Computed values

Calculations on monoclinic ordered Sc₀.₈Ga₀.₂N (C2/m, monoclinic) with DFT (PBEsol) yield an average electron effective mass of 0.29 mₑ.

Calculations on monoclinic ordered GaTe₀.₅Se₀.₅ (Pm, monoclinic) with r2SCAN+D3(BJ) (remark: doubtful) yield an average electron effective mass of 0.28 mₑ.

With DFT (PBEsol), we obtain for cubic francium molybdenum silver chloride Fr₂MoAgCl₆ (Fm3̄m, cubic) an average electron effective mass of 0.42 mₑ.

With AM05, we obtain for tetragonal Zn₂OS (I4̄2d, tetragonal) an average electron effective mass of 0.16 mₑ.